DFT results

## reaction MoH2(Cp)* → MoH2* + (Cp)* on Mo(321)
rev-vdW-DF2 results
remark: this method puts whole depositions too far uphill
ΔE of reaction with adsorbates at infinite separation: -0.15 eV